A nanosheet of hexagonal ordered InSe0.5S0.5 [P63mc] (1 ML) was studied in PBEsol+D3(BJ) (remark: doubtful), where its valence band maximum below the vacuum level equals 6.26 eV.
Within r2SCAN, tetragonal AlNbNiRu [I-4m2] is found to have a DOS within ~0.4 eV of EF of 0.628 states/eV per atom.
CuAuInAlTe4 [I-4] was studied in r2SCAN, where its directionally averaged hole effective mass (harmonic mean) equals 0.125 m₀, its Hill-averaged shear modulus GH equals 20.82 GPa, its Hill Young's modulus EH equals 55.16 GPa, its enthalpy of mixing ΔH_mix from the I-42m end members Cu2InAlTe4 and Au2InAlTe4 equals -2.323 meV/atom, its νH equals 0.325 and its longitudinal acoustic velocity (polycrystalline average) equals 3.572 km/s.
The (11-20) face of rhombohedral La2Rh [R-3m] (8.5-Å-thick slab) was studied in optPBE-vdW, where its electron work function equals 3.17 eV.